Formula	Symmetry	Case	Theory	Remark	Formation energy [eV per atom]
MnRuIn₂Sn₂	No. 90	-	MACE-MPA-0 (machine-learned potential)	-	-0.07
CuSbSe	P213	-	BEEF-vdW	doubtful: it includes the strain energy of another functional's geometry	-0.02
KSnFI₂	No. 11	freestanding sheet, 1 layer	SevenNet-0+D3(BJ) (machine-learned potential)	-	-1.62
BaAuGe	No. 187	-	HSE06	doubtful: it includes the strain energy of another functional's geometry	-0.64
Cu₂MoO₅	No. 12	-	PBEsol	doubtful	-1.27
Cr₃MoB₄	No. 8	-	PET-OMat-S (machine-learned potential)	-	-0.49
Sc₄Sb₃Te	No. 65	-	HSE06	doubtful: it includes the strain energy of another functional's geometry	-1.20
MgZrSb	No. 129	-	HSE06	doubtful: it includes the strain energy of another functional's geometry	-0.66
La₄RuCu₃	No. 25	-	r2SCAN+SOC	-	-0.19
BaLuAuTe₃	No. 63	-	r2SCAN	-	-1.39
In₃AlP₂Sb₂	No. 35	-	PBEsol	-	-0.13
Sc₅MoN₆	No. 12	-	r2SCAN	-	-1.90